Simulation summary

HSE gives NaCuMgSnS₄ (space group Pc, monoclinic) an atomic volume of 23.4 A^3/atom.